Calculated properties

We ran r2SCAN+rVV10 on the band of the bend of OH bonded to three Hf (the higher in wavenumber of 2 such; one mode per cell) at the reacting site before the step O-H* + O-HfCl3* → (O)2HfCl2* + HCl (earlier: HfCl4 binds at O-H and loses Cl as HCl; one surface proton had also moved) on hydroxylated monoclinic HfO2(001), with 7.6 bridging OH per nm² (1.1 nm² cell) (remark: such values missed their lab check in r2SCAN+rVV10) and found that its vibrational frequency in the harmonic approximation is 798 1/cm.
When the band of the bend of CH bonded to two C and Ru (mixed with the C-C stretch of CH bonded to two C and Ru; the highest in wavenumber of 4 such; one mode per cell) at the reacting site after the step N-H* + Ru(EtCp)(dmpd) → N-Ru(EtCp)* + Hdmpd (dmpd = 2,4-dimethylpentadienyl) on (0001) face of beta-Si3N4 carrying 6.0 NH2 sites and 6.0 NH sites per nm² (1.5 nm² per periodic cell) is calculated with r2SCAN+rVV10 (remark: such values missed their lab check in r2SCAN+rVV10; the product may have lower forms), the vibrational frequency in the harmonic approximation is 1412 1/cm.